Calculated properties

Q: What does DFT-HSE06 give for Sn substituting for In in BaIn2Sb (P4mm) (1 in 16)?
A: The average DOS within approximately ±0.4 eV of the Fermi level is 0.276 states/eV per atom.

Task: estimate the DFT-HSE06 result for the (110) surface of Sn3AsTe2 (I4/mmm) (6.1 Å film) (remark: doubtful: it includes the strain energy of another functional's geometry).
Answer: surface energy per unit area 0.13 J/m^2

Task: estimate the DFT (LDA) result for a neutral I vacancy (site 3 of 4) in BiI (P-1) (32-atom cell, Bi-rich) (remark: doubtful: it includes the strain energy of another functional's geometry).
Answer: defect formation enthalpy ΔHf 1.47 eV

Q: What does HSE12 give for a (10-10) slab of MgAg3Zn3 (P6_3/m) (13.0 Å film) (remark: doubtful: it includes the strain energy of another functional's geometry)?
A: The surface energy per unit area is 1.00 J/m^2.

Task: estimate the DFT-HSE06 result for a (100) slab of MgCd2S2Se (Imm2) (4.1 Å film).
Answer: surface energy per unit area 0.36 J/m^2

Q: What does DFT-r2SCAN give for the (110) surface of EuCrO4 (I41/amd) (10.3 Å film)?
A: The E_vac − EF is 4.78 eV.

Q: What does PBEsol+DMFT give for a (100) slab of Hf2Ni2Au (P4/mbm) (3.5 Å film)?
A: The calculated band gap is 0.00 eV.

Task: estimate the DFT-PBEsol result for SrCaPt6Ga4 (P6/mmm).
Answer: elastic Debye temperature θD 309.2 K

Task: estimate the DFT-HSE06 result for a thin (100)-oriented layer of CsVS3 (about 10 Å thick (on the ordered crystal's own axes), with O for the outermost S).
Answer: largest local spin magnetic moment μ_spin 1.300 Bohr magnetons

Task: estimate the OFR2 result for a neutral vacancy on the gallium sublattice (V_{Ga}) in Ir7Ga (Fm-3m) (32-atom cell, Ga-rich) (remark: doubtful: it includes the strain energy of another functional's geometry).
Answer: defect formation enthalpy ΔHf 2.20 eV

Task: estimate the DFT-HSE06 result for Ta3NbW8 (P3m1).
Answer: average DOS within approximately ±0.4 eV of the Fermi level 0.411 states/eV per atom

Q: What does PET-OMat-S (machine-learned potential) give for a (10-11) slab of Fe3Ga2 (R-3m) (13.5 Å film)?
A: The surface energy per unit area is 1.54 J/m^2.

Q: What does DFT-PBEsol give for V7Ru (I4/mmm)?
A: The elastic stiffness constant C33 is 337.3 GPa, the elastic stiffness constant C44 is 38.22 GPa, the Hill-averaged Poisson ratio is 0.380, the speed of sound (longitudinal, polycrystalline) is 6.338 km/s, the isotropic aggregate VS is 2.789 km/s and the elastic Debye temperature θD is 399.8 K.

Task: estimate the DFT-r2SCAN result for a nitrogen-on-oxygen substitution (N_{O}) (4-fold site) in CaTiO3 (Imma) (1 in 24).
Answer: total magnetic moment per cell 1 Bohr magnetons and largest local spin magnetic moment μ_spin 0.646 Bohr magnetons

Q: What does DFT-r2SCAN give for RbSnCl2I (P2_1/m)?
A: The V/N is 37.0 Å^3/atom.

Q: What does DFT (LDA) give for SnPb2Se4 (Cm)?
A: The average DOS within approximately ±0.4 eV of the Fermi level is 0.329 states/eV per atom.

Q: What does DFT-HSE06 give for a (100) slab of Ta6Nb (C2/m) (5.1 Å film) (remark: doubtful: it includes the strain energy of another functional's geometry)?
A: The surface energy per unit area is 2.79 J/m^2.

Q: What does DFT-r2SCAN give for a (110) slab of Sc5Co4Ga (P4/mmm) (8.8 Å film)?
A: The average DOS within approximately ±0.2 eV of the Fermi level is 0.613 states/eV per atom and the largest local spin magnetic moment μ_spin is 1.238 Bohr magnetons.

Task: estimate the HSEsol result for a (110) slab of Hf3Mn2Pd (P4/mmm) (9.0 Å film) (remark: doubtful: the cells may differ in a second way, such as a distortion that only some of them made, so their differences needn't come from the stated change).
Answer: E_vac − EF 4.15 eV

Q: What does GAM give for a neutral Cu-on-Ga antisite in IrPdCuGa (F-43m) (32-atom cell, from the pure elements)?
A: The defect formation enthalpy ΔHf is 2.35 eV.

Task: estimate the DFT-r2SCAN result for an oxygen-on-carbon substitution (O_{C}) (next to 3 Al and 3 Ti) in Al4Ti3C6 (R-3m) (4.17% O).
Answer: average DOS within approximately ±0.4 eV of the Fermi level 0.166 states/eV per atom

Q: What does HISS give for a (11-20) slab of Lu2Te3 (R-3) (14.6 Å film) (remark: doubtful: it includes the strain energy of another functional's geometry)?
A: The surface energy per unit area is 0.57 J/m^2.

Task: estimate the DFT (LDA) result for the (11-20) surface of CoCuSnBi (P3m1) (6.1 Å film) (remark: doubtful: it includes the strain energy of another functional's geometry).
Answer: surface energy per unit area 1.41 J/m^2

Q: What does HSE12 give for a (100) slab of Pb2SeTe (Pmmn) (8.8 Å film) (remark: doubtful: it includes the strain energy of another functional's geometry)?
A: The surface energy per unit area is 0.24 J/m^2.

Task: estimate the HSE03+SOC result for a (100) slab of CaMgGe (Pnma) (7.4 Å film).
Answer: IP 2.09 eV

Task: estimate the HSE06+D3 result for a nanosheet of HBiSe2O6 (Cc) (1 layer).
Answer: calculated lowest direct band-gap energy E_dir 5.421 eV

Q: What does DFT-r2SCAN give for a neutral potassium self-interstitial (K_{i}) in KAsSeO6 (P312) (27-atom cell)?
A: The largest atomic shift in the host crystal is 0.326 Å.

Q: What does DFT-HSE06 give for Sr2CaSnTe4 (P2/m)?
A: The calculated band gap is 2.31 eV.

Task: estimate the r2SCAN+rVV10 result for CrPd2Au (P4/mmm).
Answer: average DOS within approximately ±0.4 eV of the Fermi level 0.849 states/eV per atom, spin polarization near EF 59.07 % and largest local spin magnetic moment μ_spin 3.600 Bohr magnetons

Q: What does DFT-PBEsol give for Ta2Ir2AlSb (I-42d)?
A: The frequency of the lowest Γ-point optical mode (negative values denote imaginary frequencies) is 107.9 cm⁻¹.

Q: What does DFT-HSE06 give for a (100) slab of Zn6S5Se (C2) (5.7 Å film)?
A: The conduction band minimum below the vacuum level is 3.18 eV.

Q: What does AM05 give for ZrTi2Mo (P4/mmm)?
A: The average DOS within approximately ±0.4 eV of the Fermi level is 1.470 states/eV per atom.